| Crystal | Space group | System | Functional | Remark | Result |
|---|---|---|---|---|---|
| amorphous SiO2 surface at a coverage of 4.1 OH per nm² | - | N atom (in a molecule with no bond to the surface; bonded to 2 H and N; accepting 2 H bonds from O; one of 2 alike) of intact adsorbed N2H4, adsorption density 0.69 nm⁻² | HSE06 ΔSCF on r²SCAN+rVV10 geometries | not checked against measurements; one small patch, and a learned potential made the glass; the surface is metastable, as it has a lower form | core-level N 1s binding-energy shift (relative to N bonded to 2 H and N in gaseous N2H4) 1.07 eV |
| bare Ru(0001) surface | - | N atom (in C8H24N4Ta; bonded to 2 C and Ta; N-C 1.44 to 1.46 Å, N-Ta 2.05 Å) of reacted Ta(NMe2)5 (split into C8H24N4Ta (on Ru) and C2H6N (on Ru)), adsorption density 0.99 nm⁻² | PBEsol ΔSCF on r²SCAN+rVV10 geometries | not checked against measurements; other products may be lower | core-level N 1s binding-energy shift (relative to N bonded to 2 C and Ta in gaseous Ta(NMe2)5, the mean over its unlike such atoms, after adding the adsorbate-free surface's work function) 0.32 eV |
| hexagonal GaN | - | Ge-on-Ga substitution, charge +1, atom: N with 1 Ge at 1.88 Å and 3 Ga at 1.99 to 2.00 Å, 1.9 Å from the defect | PBEsol ΔSCF on r²SCAN geometries | such values missed their lab check | core-level N 1s binding-energy shift (relative to the perfect crystal) 0.90 eV |
| bare RuAl(110) | - | N atom (bonded to H, C and N) of intact adsorbed benzotriazole, coverage 1.00 per nm² | PBEsol ΔSCF on r²SCAN+rVV10 geometries | not checked against measurements | core-level N 1s binding-energy shift (relative to N bonded to H, C and N in gaseous benzotriazole, after adding the adsorbate-free surface's work function) -1.93 eV |
| amorphous Al2O3 with 7.2 OH per nm² | - | N atom (bonded to 2 H and C, and to Al of the surface) of intact adsorbed BuNH2, coverage 0.90 per nm² | r²SCAN ΔSCF on r²SCAN+rVV10 geometries | not checked against measurements; one small patch, and a learned potential made the glass; the surface is metastable, as it has a lower form | core-level N 1s binding-energy shift (relative to N bonded to 2 H and C in gaseous BuNH2) 1.26 eV; initial-state part of the N 1s shift (relative to N bonded to 2 H and C in gaseous BuNH2) 2.36 eV; final-state (screening) part of the N 1s shift (relative to N bonded to 2 H and C in gaseous BuNH2) -1.10 eV |
| bare Mo(110) surface | - | N atom (in C6H14N; bonded to 2 C, and to 2 Mo of the surface) of the adsorbed product of the step SiH3(NiPr2) → SiH3* + NiPr2*, adsorption density 0.89 nm⁻² | RPBE ΔSCF on r²SCAN+rVV10 geometries | not checked against measurements; the product may have lower forms | core-level N 1s binding-energy shift (relative to N bonded to 2 C and Si in gaseous SiH3(NiPr2), after adding the adsorbate-free surface's work function) -0.96 eV |
| hydroxyl-covered monoclinic HfO2(-111) with OH densities of 2.3 nm⁻² (terminal) and 2.3 nm⁻² (bridging) | - | N atom (in C6H17HfN2; bonded to 2 C and Hf) of the adsorbed product of the step O-Hf(NEtMe)3* → O-HfH(NEtMe)2* + MeN=CHMe (earlier: Hf(NEtMe)4 binds at O-H and loses NEtMe as HNEtMe), adsorption density 0.76 nm⁻² | PBEsol ΔSCF on r²SCAN+rVV10 geometries | not checked against measurements; the product may have lower forms | core-level N 1s binding-energy shift (relative to N bonded to 2 C and Hf in gaseous Hf(NEtMe)4) -0.25 eV |
| bare W(110) surface | - | N atom (in C6H18N3Ti; bonded to 2 C and Ti, and to W of the surface; one of 2 alike) of the adsorbed product of the step Ti(NMe2)4 → Ti(NMe2)3* + NMe2*, adsorption density 0.88 nm⁻² | RPBE ΔSCF on r²SCAN+rVV10 geometries | not checked against measurements; the product may have lower forms | core-level N 1s binding-energy shift (relative to N bonded to 2 C and Ti in gaseous Ti(NMe2)4, after adding the adsorbate-free surface's work function) 0.38 eV |
| bare a-InGaZnO4 | - | N atom (bonded to 2 C and Sn, and to Ga of the surface) of intact adsorbed Sn(NMe2)4, adsorption density 0.86 nm⁻² | r²SCAN ΔSCF on r²SCAN+rVV10 geometries | not checked against measurements; one small patch, and a learned potential made the glass | core-level N 1s binding-energy shift (relative to N bonded to 2 C and Sn in gaseous Sn(NMe2)4) 0.89 eV; initial-state part of the N 1s shift (relative to N bonded to 2 C and Sn in gaseous Sn(NMe2)4) 2.13 eV; final-state (screening) part of the N 1s shift (relative to N bonded to 2 C and Sn in gaseous Sn(NMe2)4) -1.24 eV |
| beta-Si3N4 | - | P-on-Si substitution complexed with a P-on-Si substitution, charge -2, atom: N with 1 P at 1.53 Å and 1 Si at 1.66 Å, 1.5 Å from the defect | PBEsol ΔSCF on r²SCAN geometries | such values missed their lab check | core-level N 1s binding-energy shift (relative to the same site in the perfect crystal) -2.02 eV; core-level N 1s binding-energy shift (relative to the mean over N's sites in the perfect crystal) -2.30 eV |
| clean C54-TiSi2(001) | - | N atom (bonded to 2 H and N) of intact adsorbed N2H4, adsorption density 0.64 nm⁻² | r²SCAN ΔSCF on r²SCAN+rVV10 geometries | not checked against measurements; the thin slab distorts; the surface is metastable, as it has a lower form | core-level N 1s binding-energy shift (relative to N bonded to 2 H and N in gaseous N2H4, after adding the adsorbate-free surface's work function) -2.00 eV; initial-state part of the N 1s shift (relative to N bonded to 2 H and N in gaseous N2H4, after adding the adsorbate-free surface's work function) 1.12 eV; final-state (screening) part of the N 1s shift (relative to N bonded to 2 H and N in gaseous N2H4, after adding the adsorbate-free surface's work function) -3.12 eV |
| wurtzite AlN | P63mc | Sr on Al's site, charge -1, atom: N with 3 Al at 1.82 Å and 1 Sr at 2.30 Å, 2.3 Å from the defect | r²SCAN ΔSCF | such values missed their lab check | core-level N 1s binding-energy shift (relative to the perfect crystal) -1.63 eV; initial-state part of the N 1s shift (relative to the perfect crystal) -1.57 eV; final-state (screening) part of the N 1s shift (relative to the perfect crystal) -0.06 eV |